Simulation summary

With rev-vdW-DF2, we obtain for Co(CO)(NO) on Co/Si-terminated CoSi₂(110) a r(Co–N) within the adsorbate of 2.10 angstrom and a r(N–O) within the adsorbate of 1.45 angstrom.